Simulation summary

Task: estimate the r2SCAN result for 119Sn Mössbauer spectroscopy of F8SnY2 (space group C2/m).
Answer: Sn IS vs. CaSnO3 or SnO2 4.70 mm/s, quadrupole splitting (QS) at the Sn site -0.65 mm/s, principal component of the electric field gradient at the tin site 7.81 ×10²¹ V/m² and electric field gradient asymmetry η at the tin nucleus 0.16

Task: estimate the r2SCAN result for 119Sn Mössbauer spectroscopy of Ag2Ca3Sn (space group P4/mmm).
Answer: Sn IS vs. CaSnO3 or SnO2 2.20 mm/s, quadrupole splitting (QS) at the Sn site 1.34 mm/s, principal component of the electric field gradient at the tin site -16.2 ×10²¹ V/m² and electric field gradient asymmetry η at the tin nucleus 0.00

Q: What does r2SCAN give for 119Sn Mössbauer spectroscopy of MgRh4SnZn2 (space group P4/mmm)?
A: The Sn IS vs. CaSnO3 or SnO2 is 1.29 mm/s, the quadrupole splitting (QS) at the Sn site is -0.12 mm/s, the principal component of the electric field gradient at the tin site is 1.39 ×10²¹ V/m² and the electric field gradient asymmetry η at the tin nucleus is 0.00.

Q: What does r²SCAN+rVV10 give for 119Sn Mössbauer spectroscopy of Br5NaSnTl2 (space group Cmc21)?
A: The Sn IS vs. CaSnO3 or SnO2 is 4.15 mm/s, the quadrupole splitting (QS) at the Sn site is 0.50 mm/s, the principal component of the electric field gradient at the tin site is 5.29 ×10²¹ V/m² and the electric field gradient asymmetry η at the tin nucleus is 0.98.

Q: What does r2SCAN give for 119Sn Mössbauer spectroscopy of BiMg4Sn (space group C2/m)?
A: The Sn IS vs. CaSnO3 or SnO2 is 1.75 mm/s, the quadrupole splitting (QS) at the Sn site is -0.47 mm/s, the principal component of the electric field gradient at the tin site is 5.51 ×10²¹ V/m² and the electric field gradient asymmetry η at the tin nucleus is 0.46.

Task: estimate the r2SCAN result for the 119Sn Mössbauer spectrum of CuPtSnS4 (space group Imma).
Answer: Sn IS vs. CaSnO3 or SnO2 1.50 mm/s, quadrupole splitting (QS) at the Sn site 0.46 mm/s, principal component of the electric field gradient at the tin site -5.56 ×10²¹ V/m² and electric field gradient asymmetry η at the tin nucleus 0.10

Task: estimate the r2SCAN result for the 119Sn Mössbauer spectrum of Hf3Nb2Sn3 (space group P63/mcm).
Answer: Sn IS vs. CaSnO3 or SnO2 1.56 mm/s, quadrupole splitting (QS) at the Sn site -0.96 mm/s, principal component of the electric field gradient at the tin site 10.5 ×10²¹ V/m² and electric field gradient asymmetry η at the tin nucleus 0.83

Task: estimate the r2SCAN result for the 119Sn Mössbauer spectrum of TiCoSn (space group Pnma).
Answer: Sn IS vs. CaSnO3 or SnO2 1.57 mm/s, quadrupole splitting (QS) at the Sn site -0.63 mm/s, principal component of the electric field gradient at the tin site 7.60 ×10²¹ V/m² and electric field gradient asymmetry η at the tin nucleus 0.12